DFT results

CuMgVO4 (space group Cmcm), Mg on Cu's site by r²SCAN with HSE06 band edges (remark: further charges may be stable) → number of unpaired electrons per defect of charge +1 0.00, number of unpaired electrons per defect of charge 0 1
2H-WSe2 (space group P63/mmc), Cl on Se's site next to a vacancy of W by r2SCAN → Eb (positive if bound) for Cl_Se¹⁺ + V_W¹⁻ -> (Cl_Se-V_W)⁰ 1.61 eV, Eb (positive if bound) for Cl_Se¹⁺ + V_W²⁻ -> (Cl_Se-V_W)¹⁻ 1.99 eV
Cd2GeP4 (space group Pnma), P vacancy, site 4c at 0.1 0.25 0.96, in the growth that favours it most by r²SCAN with HSE06 band edges → ΔHf (EF = E_VBM + Eg/2) 1.53 eV
O5 P1 V1 (space group P4/n), O-site Cl (Cl_O), 2c position, (x, y, z) = (0.25, 0.25, 0.75) by r²SCAN+rVV10 with HSE06 band edges (remark: further charges may be stable) → ZPL energy for hole capture by the 0 charge state 1.56 eV, reorganization energy for hole capture by the q = 0 defect 0.50 eV, average phonon energy ⟨ħω⟩ for hole trapping at a defect of charge 0 96 meV, lower bound on the electron–phonon coupling strength (Huang–Rhys S) for hole capture at defect charge 0 5.2, classical barrier for nonradiative hole capture in charge state 0 0.56 eV, free-to-bound emission peak (radiative hole capture, initial q = 0) 1.06 eV